Simulation summary

1. AgCd2InS4 (I-42m, tetragonal): DFT-r2SCAN electronic permittivity by r2SCAN 5.98
2. Mg3ZnTe4 (P-43m, cubic): DFT-r2SCAN electronic permittivity by r2SCAN 5.57
3. Li2ZnNb4O12 (P1): DFT-r2SCAN electronic permittivity by r2SCAN 5.05
4. CdGaSbS (R3m, rhombohedral): DFT-r2SCAN electronic permittivity by r2SCAN 9.21